## otherwise uncovered Si(001)-2×1 surface, one C atom buried just below the reacting site, reaction H* + H* → H2(g) (recombinative desorption) at the two atoms of one dimer (Si-H and Si-H), 2.36 nm² slab cell
transition-state theory on HSE06-D3(BJ)//r2SCAN+rVV10 results
remark: r2SCAN+rVV10 missed its lab check on barriers; a lower path may exist
log10[k(400 °C)/s⁻¹]: -5.5
log10[k(600 °C)/s⁻¹]: -1.1
log10[k(800 °C)/s⁻¹]: 1.6
log10[k(1000 °C)/s⁻¹]: 3.5

## H:Si(100)-2×1 with both atoms of every dimer singly terminated, reaction Si-H* + AlMe2(OiPr) → Si-Me* + AlHMe(OiPr) (ligand's swap with surface hydrogen), periodic cell with a 1.18 nm² cross section
transition-state theory on HSE06-D3(BJ)//r2SCAN+rVV10 with a CCSD(T) cluster correction results
remark: not checked against measurements
log10(k/s⁻¹) from the adsorbed state at 100 °C: -4.7
log10(k/s⁻¹) from the adsorbed state at 200 °C: -1.3
log10(k/s⁻¹) from the adsorbed state at 300 °C: 0.9
log10(k/s⁻¹) from the adsorbed state at 400 °C: 2.4

## a-SiO2 with 4.1 OH/nm², reaction O-H* + AlMe2(OiPr) → O-AlMe(OiPr)* + CH4 (first ligand exchange), 1.45 nm² slab cell
transition-state theory on r2SCAN+rVV10 results
remark: this method missed its lab check on barriers; one patch of a glass that a learned potential made; the reference surface relaxed to a lower form
log10(k/s⁻¹) from the adsorbed state at 100 °C: 4.4
log10(k/s⁻¹) from the adsorbed state at 200 °C: 6.1
log10(k/s⁻¹) from the adsorbed state at 300 °C: 7.2
log10(k/s⁻¹) from the adsorbed state at 400 °C: 8.0

## clean Si(001)-2×1 with a single Ge atom at the nearest non-bonded equivalent surface site, reaction AsH3(g) → AsH2* + H* (dissociative adsorption) at the two atoms of one dimer (bare Si and bare Si), 2.36 nm² slab cell
transition-state theory on r2SCAN+rVV10 results
remark: this method missed its lab check on barriers
log10(k/s⁻¹) from the adsorbed state at 1000 °C: 10.6